First-principles data

According to r2SCANh, Mg18Hg17GaS36 [C2] has a magnetic moment per atom of 0.00 μB/atom. According to DFT-r2SCAN, Pb2CdTeO6 [No. 15] has a magnetic moment per atom of 0.00 μB/atom. At the DFT-r2SCAN level, Gd6NiTe2 [No. 189] shows a magnetic moment per atom of 5.30 μB/atom. According to DFT-r2SCAN, KPd2Sn [No. 166] has a magnetic moment per atom of 0.00 μB/atom.